DFT results

| compound | space group | system | theory | formation enthalpy [eV/atom] |
|---|---|---|---|---|
| Y3ThN4 | R-3m | - | PBE | -1.6 |
| CuZnS2 | P-4m2 | - | r²SCAN | -0.6 |
| GdLa3O6 | Pm, no. 6 | - | r²SCAN | -3.7 |
| KBa3IO7 | R3m | no spin | r2SCAN+rVV10 | -1.7 |
| TiCoTe | F-43m, no. 216 | - | r2SCAN+rVV10 | -0.4 |
| CoKS2 | R-3m, no. 166 | - | r2SCAN+rVV10 | -0.8 |
| Rb8Nb2O9 | P-1 | - | r²SCAN | -2.2 |
| InPbO2Cl | I4mm, no. 107 | - | rev-vdW-DF2 | -1.3 |